Simulation summary

the gas-phase reaction Mo(NtBu)2(StBu)2 → Mo(NtBu)2(StBu) + StBu
functional: a collision-limit estimate on r2SCAN-D4//PBE0-D3(BJ)
remark: not checked against measurements
log10 of the upper limit to the high-pressure-limit rate constant (s⁻¹) at 200 °C: -16.1
log10 of the upper limit to the high-pressure-limit rate constant (s⁻¹) at 300 °C: -9.6
log10 of the upper limit to the high-pressure-limit rate constant (s⁻¹) at 400 °C: -5.0

gas-phase reaction Pd(dmae)2 → Pd(dmae) + dmae, dmae: 2-dimethylaminoethoxo
functional: a collision-limit estimate on ωB97M-V//PBE0-D3(BJ)
remark: not checked against measurements; unsure, as CCSD(T) disagrees
log10 of the upper limit to the high-pressure-limit rate constant (s⁻¹) at 200 °C: -20.4
log10 of the upper limit to the high-pressure-limit rate constant (s⁻¹) at 300 °C: -12.9
log10 of the upper limit to the high-pressure-limit rate constant (s⁻¹) at 400 °C: -7.6

gas-phase reaction ZnF → Zn + F
functional: a collision-limit estimate on ωB97M(2)//PBE0-D3(BJ)
remark: not checked against measurements
log10 of the upper limit to the high-pressure-limit rate constant (s⁻¹) at 200 °C: -17.1
log10 of the upper limit to the high-pressure-limit rate constant (s⁻¹) at 300 °C: -11.6
log10 of the upper limit to the high-pressure-limit rate constant (s⁻¹) at 400 °C: -7.7

the gas-phase reaction HfF3(OH) → HfF3 + OH
functional: a collision-limit estimate on ωB97M-V//PBE0-D3(BJ)
remark: not checked against measurements
log10 of the upper limit to the high-pressure-limit rate constant (s⁻¹) at 200 °C: -43.9
log10 of the upper limit to the high-pressure-limit rate constant (s⁻¹) at 300 °C: -33.3
log10 of the upper limit to the high-pressure-limit rate constant (s⁻¹) at 400 °C: -25.9

gas-phase reaction WCl5(NHMe2) → WCl5 + HNMe2
functional: a collision-limit estimate on ωB97M(2)//PBE0-D3(BJ)
remark: not checked against measurements; spin-orbit coupling is treated only roughly
log10 of the upper limit to the high-pressure-limit rate constant (s⁻¹) at 200 °C: 3.7
log10 of the upper limit to the high-pressure-limit rate constant (s⁻¹) at 300 °C: 6.3
log10 of the upper limit to the high-pressure-limit rate constant (s⁻¹) at 400 °C: 8.0

gas-phase reaction SiCl(OiPr)3 → SiCl(OiPr)2 + OiPr
functional: a collision-limit estimate on ωB97M-V//PBE0-D3(BJ)
remark: not checked against measurements
log10 of the upper limit to the high-pressure-limit rate constant (s⁻¹) at 200 °C: -37.0
log10 of the upper limit to the high-pressure-limit rate constant (s⁻¹) at 300 °C: -26.8
log10 of the upper limit to the high-pressure-limit rate constant (s⁻¹) at 400 °C: -19.7

gas-phase reaction Ca(triaz)2 → Ca(triaz) + triaz, triaz: 1,3-diisopropyltriazenido
functional: a collision-limit estimate on ωB97M(2)//PBE0-D3(BJ)
remark: not checked against measurements
log10 of the upper limit to the high-pressure-limit rate constant (s⁻¹) at 200 °C: -25.9
log10 of the upper limit to the high-pressure-limit rate constant (s⁻¹) at 300 °C: -17.7
log10 of the upper limit to the high-pressure-limit rate constant (s⁻¹) at 400 °C: -12.0

gas-phase reaction GaH2(vinyl) → GaH2 + vinyl
functional: a collision-limit estimate on r2SCAN-D4//PBE0-D3(BJ)
remark: not checked against measurements
log10 of the upper limit to the high-pressure-limit rate constant (s⁻¹) at 200 °C: -18.0
log10 of the upper limit to the high-pressure-limit rate constant (s⁻¹) at 300 °C: -11.7
log10 of the upper limit to the high-pressure-limit rate constant (s⁻¹) at 400 °C: -7.3

gas-phase reaction Cr(CO)3 → Cr(CO)2 + CO
functional: a collision-limit estimate on ωB97M(2)//PBE0-D3(BJ)
remark: not checked against measurements; a ground state's spin is unsure
log10 of the upper limit to the high-pressure-limit rate constant (s⁻¹) at 200 °C: 0.7
log10 of the upper limit to the high-pressure-limit rate constant (s⁻¹) at 300 °C: 3.5
log10 of the upper limit to the high-pressure-limit rate constant (s⁻¹) at 400 °C: 5.4

the gas-phase reaction Si(OH)2 → Si(OH) + OH
functional: a collision-limit estimate on ωB97M(2)//PBE0-D3(BJ)
remark: not checked against measurements
log10 of the upper limit to the high-pressure-limit rate constant (s⁻¹) at 200 °C: -40.5
log10 of the upper limit to the high-pressure-limit rate constant (s⁻¹) at 300 °C: -30.3
log10 of the upper limit to the high-pressure-limit rate constant (s⁻¹) at 400 °C: -23.2

gas-phase reaction Ga(NHMe)3 → Ga(NHMe)2 + NHMe
functional: a collision-limit estimate on ωB97M(2)//PBE0-D3(BJ)
remark: not checked against measurements
log10 of the upper limit to the high-pressure-limit rate constant (s⁻¹) at 200 °C: -19.0
log10 of the upper limit to the high-pressure-limit rate constant (s⁻¹) at 300 °C: -12.3
log10 of the upper limit to the high-pressure-limit rate constant (s⁻¹) at 400 °C: -7.6

gas-phase reaction GeH2Et2 → GeH2Et + Et
functional: a collision-limit estimate on PBE0-D3(BJ)
remark: not checked against measurements
log10 of the upper limit to the high-pressure-limit rate constant (s⁻¹) at 200 °C: -13.1
log10 of the upper limit to the high-pressure-limit rate constant (s⁻¹) at 300 °C: -7.3
log10 of the upper limit to the high-pressure-limit rate constant (s⁻¹) at 400 °C: -3.2

gas-phase reaction Hf(NH2)(OMe)3 → Hf(OMe)3 + NH2
functional: a collision-limit estimate on CCSD(T)//PBE0-D3(BJ)
remark: not checked against measurements
log10 of the upper limit to the high-pressure-limit rate constant (s⁻¹) at 200 °C: -28.0
log10 of the upper limit to the high-pressure-limit rate constant (s⁻¹) at 300 °C: -19.8
log10 of the upper limit to the high-pressure-limit rate constant (s⁻¹) at 400 °C: -14.0

gas-phase reaction BiH2(OMe) → BiH2 + OMe
functional: a collision-limit estimate on r2SCAN-D4//PBE0-D3(BJ)
remark: not checked against measurements
log10 of the upper limit to the high-pressure-limit rate constant (s⁻¹) at 200 °C: -5.4
log10 of the upper limit to the high-pressure-limit rate constant (s⁻¹) at 300 °C: -1.3
log10 of the upper limit to the high-pressure-limit rate constant (s⁻¹) at 400 °C: 1.5

gas-phase reaction Ba(tfac)2 → Ba(tfac) + tfac, tfac: trifluoroacetylacetonato
functional: a collision-limit estimate on ωB97M(2)//PBE0-D3(BJ)
remark: not checked against measurements
log10 of the upper limit to the high-pressure-limit rate constant (s⁻¹) at 200 °C: -35.7
log10 of the upper limit to the high-pressure-limit rate constant (s⁻¹) at 300 °C: -25.9
log10 of the upper limit to the high-pressure-limit rate constant (s⁻¹) at 400 °C: -19.0

the gas-phase reaction BMe3(PMe3) → BMe3 + PMe3
functional: a collision-limit estimate on CCSD(T)//PBE0-D3(BJ)
remark: not checked against measurements
log10 of the upper limit to the high-pressure-limit rate constant (s⁻¹) at 200 °C: 11.5
log10 of the upper limit to the high-pressure-limit rate constant (s⁻¹) at 300 °C: 12.8

gas-phase reaction WO2(OH)2 → WO2(OH) + OH
functional: a collision-limit estimate on ωB97M-V//PBE0-D3(BJ)
remark: not checked against measurements
log10 of the upper limit to the high-pressure-limit rate constant (s⁻¹) at 200 °C: -35.0
log10 of the upper limit to the high-pressure-limit rate constant (s⁻¹) at 300 °C: -25.7
log10 of the upper limit to the high-pressure-limit rate constant (s⁻¹) at 400 °C: -19.1

the gas-phase reaction Sc(hfac)3 → Sc(hfac)2 + hfac, hfac: hexafluoroacetylacetonato
functional: a collision-limit estimate on ωB97M(2)//PBE0-D3(BJ)
remark: not checked against measurements; the functionals disagree widely
log10 of the upper limit to the high-pressure-limit rate constant (s⁻¹) at 200 °C: -31.9
log10 of the upper limit to the high-pressure-limit rate constant (s⁻¹) at 300 °C: -22.6
log10 of the upper limit to the high-pressure-limit rate constant (s⁻¹) at 400 °C: -16.0

the gas-phase reaction InCl2(hfac) → InCl2 + hfac, hfac: hexafluoroacetylacetonato
functional: a collision-limit estimate on ωB97M(2)//PBE0-D3(BJ)
remark: not checked against measurements
log10 of the upper limit to the high-pressure-limit rate constant (s⁻¹) at 200 °C: -20.4
log10 of the upper limit to the high-pressure-limit rate constant (s⁻¹) at 300 °C: -13.2
log10 of the upper limit to the high-pressure-limit rate constant (s⁻¹) at 400 °C: -8.1

the gas-phase reaction ZrEt(NMe2)3 → Zr(NMe2)3 + Et
functional: a collision-limit estimate on PBE0-D3(BJ)
remark: not checked against measurements
log10 of the upper limit to the high-pressure-limit rate constant (s⁻¹) at 200 °C: -10.6
log10 of the upper limit to the high-pressure-limit rate constant (s⁻¹) at 300 °C: -5.4
log10 of the upper limit to the high-pressure-limit rate constant (s⁻¹) at 400 °C: -1.8

gas-phase reaction Ti(tBu)(OMe)3 → Ti(OMe)3 + tBu
functional: a collision-limit estimate on PBE0-D3(BJ)
remark: not checked against measurements
log10 of the upper limit to the high-pressure-limit rate constant (s⁻¹) at 200 °C: 1.0
log10 of the upper limit to the high-pressure-limit rate constant (s⁻¹) at 300 °C: 4.6
log10 of the upper limit to the high-pressure-limit rate constant (s⁻¹) at 400 °C: 7.2

gas-phase reaction InMe3(py) → InMe3 + pyridine, py: pyridine
functional: a collision-limit estimate on r2SCAN-D4//PBE0-D3(BJ)
remark: not checked against measurements
log10 of the upper limit to the high-pressure-limit rate constant (s⁻¹) at 200 °C: 10.0
log10 of the upper limit to the high-pressure-limit rate constant (s⁻¹) at 300 °C: 11.3
log10 of the upper limit to the high-pressure-limit rate constant (s⁻¹) at 400 °C: 12.3

the gas-phase reaction Ti(NMe2)3(O2CH) → Ti(NMe2)3 + O2CH
functional: a collision-limit estimate on r2SCAN-D4//PBE0-D3(BJ)
remark: not checked against measurements
log10 of the upper limit to the high-pressure-limit rate constant (s⁻¹) at 200 °C: -31.8
log10 of the upper limit to the high-pressure-limit rate constant (s⁻¹) at 300 °C: -22.9
log10 of the upper limit to the high-pressure-limit rate constant (s⁻¹) at 400 °C: -16.6

gas-phase reaction Si2Cl6 → Si(SiCl3)Cl2 + Cl
functional: a collision-limit estimate on CCSD(T)//PBE0-D3(BJ)
remark: not checked against measurements
log10 of the upper limit to the high-pressure-limit rate constant (s⁻¹) at 200 °C: -30.9
log10 of the upper limit to the high-pressure-limit rate constant (s⁻¹) at 300 °C: -22.4
log10 of the upper limit to the high-pressure-limit rate constant (s⁻¹) at 400 °C: -16.4

gas-phase reaction BH2(NEt2) → BH(NEt2) + H
functional: a collision-limit estimate on r2SCAN-D4//PBE0-D3(BJ)
remark: not checked against measurements
log10 of the upper limit to the high-pressure-limit rate constant (s⁻¹) at 200 °C: -29.4
log10 of the upper limit to the high-pressure-limit rate constant (s⁻¹) at 300 °C: -21.2
log10 of the upper limit to the high-pressure-limit rate constant (s⁻¹) at 400 °C: -15.5

gas-phase reaction Pt(C5Me5)Me3 → PtMe3 + C5Me5
functional: a collision-limit estimate on r2SCAN-D4//PBE0-D3(BJ)
remark: not checked against measurements
log10 of the upper limit to the high-pressure-limit rate constant (s⁻¹) at 200 °C: -9.2
log10 of the upper limit to the high-pressure-limit rate constant (s⁻¹) at 300 °C: -3.8
log10 of the upper limit to the high-pressure-limit rate constant (s⁻¹) at 400 °C: -0.1

gas-phase reaction YCp2(OH) → YCp2 + OH
functional: a collision-limit estimate on ωB97M(2)//PBE0-D3(BJ)
remark: not checked against measurements
log10 of the upper limit to the high-pressure-limit rate constant (s⁻¹) at 200 °C: -40.8
log10 of the upper limit to the high-pressure-limit rate constant (s⁻¹) at 300 °C: -30.7
log10 of the upper limit to the high-pressure-limit rate constant (s⁻¹) at 400 °C: -23.6

the gas-phase reaction La(iBu)3 → La(iBu)2 + iBu
functional: a collision-limit estimate on ωB97M(2)//PBE0-D3(BJ)
remark: not checked against measurements
log10 of the upper limit to the high-pressure-limit rate constant (s⁻¹) at 200 °C: -9.7
log10 of the upper limit to the high-pressure-limit rate constant (s⁻¹) at 300 °C: -4.2
log10 of the upper limit to the high-pressure-limit rate constant (s⁻¹) at 400 °C: -0.4

gas-phase reaction [Ga(OtBu)]2 → 2 Ga(OtBu)
functional: a collision-limit estimate on r2SCAN-D4//PBE0-D3(BJ)
remark: not checked against measurements
log10 of the upper limit to the high-pressure-limit rate constant (s⁻¹) at 200 °C: 7.2
log10 of the upper limit to the high-pressure-limit rate constant (s⁻¹) at 300 °C: 9.4
log10 of the upper limit to the high-pressure-limit rate constant (s⁻¹) at 400 °C: 10.9

gas-phase reaction Ni(CO)3(NMe3) → Ni(CO)2(NMe3) + CO
functional: a collision-limit estimate on PBE0-D3(BJ)
remark: not checked against measurements
log10 of the upper limit to the high-pressure-limit rate constant (s⁻¹) at 200 °C: 6.3
log10 of the upper limit to the high-pressure-limit rate constant (s⁻¹) at 300 °C: 8.5
log10 of the upper limit to the high-pressure-limit rate constant (s⁻¹) at 400 °C: 10.1

gas-phase reaction ZrF2Cl2 → ZrFCl2 + F
functional: a collision-limit estimate on ωB97M-V//PBE0-D3(BJ)
remark: not checked against measurements
log10 of the upper limit to the high-pressure-limit rate constant (s⁻¹) at 200 °C: -52.9
log10 of the upper limit to the high-pressure-limit rate constant (s⁻¹) at 300 °C: -40.7
log10 of the upper limit to the high-pressure-limit rate constant (s⁻¹) at 400 °C: -32.1

gas-phase reaction BBr3(SMe2) → BBr3 + Me2S
functional: a collision-limit estimate on ωB97M(2)//PBE0-D3(BJ)
remark: not checked against measurements
log10 of the upper limit to the high-pressure-limit rate constant (s⁻¹) at 200 °C: 9.4
log10 of the upper limit to the high-pressure-limit rate constant (s⁻¹) at 300 °C: 10.9
log10 of the upper limit to the high-pressure-limit rate constant (s⁻¹) at 400 °C: 12.0